DFT results

monoclinic Hg3Zn3Se5Te (space group C2/m), in the Zn3Sn3Se5Te lattice; LDA; DOS within ~0.4 eV of E_F: 0.289 states/eV per atom
trigonal PdPt2Se6 (space group P-31c); TPSS; DOS within ~0.4 eV of E_F: 0.335 states/eV per atom
delta-MoN (space group P63mc), at 5 GPa; SOGGA; DOS within ~0.4 eV of E_F: 0.392 states/eV per atom
monoclinic PtNiTe10 (space group C2/m), (001) biaxial strain, ε = -1%; r²SCAN; DOS within ~0.4 eV of E_F: 0.372 states/eV per atom; strain-induced change in total energy: 1.641 meV per atom; average in-plane stress (σ_xx + σ_yy)/2 (tensile > 0): -0.933 GPa